RPBE on rescaled rev-vdW-DF2 geometries predicts that outward hydrogen transport at the (111)-oriented iridium surface (H adlayer at 15.5 at./nm² (9 at./cell), only the most weakly held atom starting below the surface, from its energetically preferred site within a depth of 2.15 Å to its preferred surface site) (remark: not checked against measurements; a lower route may have been missed) has an overall energy barrier without zero-point correction of 0.00 eV.

rev-vdW-DF2//r²SCAN+rVV10 gives the etch step *Hf + *OH + HF(g) → *Hf-F + H2O(g) (HF turning OH into H2O) on hydroxylated (-111) facet of monoclinic HfO2 carrying 2.3 terminal OH per nm², 2.3 bridging OH per nm² and 2.3 H2O per nm² (periodic surface cell, 1.31 nm² in area) (remark: not checked against measurements; a better way to the gas may need less) an overall barrier including desorption (largest rise from any state to a later one) of 1.01 eV.

HSE06-D3(BJ)//r²SCAN+rVV10 predicts that the etch step (*Si)SiCl3 → *SiCl + SiCl2(g) (SiCl2 leaving; once the site has reacted with 2 Cl2) on Si0.5Ge0.5(100)-(2×1), with one Cl on each dimer atom (1.22 nm² cell) (remark: r2SCAN+rVV10 missed its lab check on barriers; a better way to the gas may need less; includes the strain of a crowded layer; one random arrangement of the alloy) has an overall barrier including desorption (largest rise from any state to a later one) of 1.06 eV.

r²SCAN+rVV10 gives the ligand transfer F* + CCl4 → Cl* + CFCl3, which hands Cl to a top Al atom (originally bonded to 3 O and 3 F) on fluorinated α-Al2O3 (0001) surface with an F coverage of 15.3 nm⁻² (periodic surface cell, 1.37 nm² in area) (remark: this method missed its lab check on barriers; a lower path may exist; a surface atom is also pulled from its site; the product has a lower form) an overall barrier including desorption (largest rise from any state to a later one) of 2.90 eV.